Co$_4$FePtNi$_{12}$ in #2 (+2% strain along [100], no Poisson relaxation) was studied in HSE06, where its density of states within about 0.4 eV of the Fermi level equals 0.242 states/eV per atom, its spin polarisation near the Fermi level equals -13.13 % and its largest spin moment on one atom equals 3.368 μB.
W2IrPtNi2 in P4mm was studied in HSE06, where its volume equals 13.6 Å³ per atom.
Within HSE06+D3, Hf$_3$ZrS$_8$ in #166 is found to have a lattice constant a of 7.258 Å, a lattice constant c of 18.42 Å, a density of 5.235 g/cm³, a mean distance to the nearest neighbour of 2.535 Å, a shortest distance from S to its first shell of neighbours of 2.532 Å and a longest distance from S to its first shell of neighbours of 2.553 Å.
Within HSE06+D3(BJ), NaAs$_4$N$_3$O$_6$ in #191 is found to have a calculated smallest direct gap of 4.419 eV, a hole mass (harmonic mean over directions) of 1.627 m_e and a median energy of the optical transitions of 8.486 eV.
Mg$_2$ScPt$_9$ in #166 was studied in r2SCAN (remark: doubtful: it includes the strain energy of another functional's geometry), where its energy of formation equals -0.57 eV per atom.
Within HSE06, Nb$_2$Ti$_3$V$_4$ in #164 (+2% (0001) biaxial strain) is found to have a volume of 16.0 Å³ per atom.
Within r²SCAN+D4, C$_{10}$H$_4$As$_2$S$_2$ in #14 is found to have a volume of 15.1 Å³ per atom.
Within r2SCAN, Sr$_2$Pt$_4$AgAs$_3$ in #115 (lattice parameters set to Sr$_2$Pt$_4$AgSb$_3$ values) is found to have a mean distance to the nearest neighbour of 2.793 Å and a mean distance from the As site to its first shell of neighbours of 2.660 Å.